[r2SCAN meta-GGA] tetragonal NbPd6Sb in No. 123 (remark: metallic, and in good metals electrons carry most of the heat): electronic part of the thermal conductivity at room temperature derived from the electrical resistivity via the W–F law = 18 W m⁻¹ K⁻¹, K/μ = 3.02, longitudinal acoustic velocity = 4.77 km s⁻¹, shear wave velocity = 2.29 km s⁻¹, mean acoustic wave velocity = 2.57 km s⁻¹, Debye temp. = 305 K, minimum phonon thermal conductivity = 0.82 W m⁻¹ K⁻¹
[r²SCAN+rVV10] rhombohedral Br8Ga2KTl in No. 148: mean K Bader volume = 22.9 Å^3, mean Tl Bader volume = 34.9 Å^3, mean Ga Bader volume = 12.5 Å^3, mean Br Bader volume = 39.4 Å^3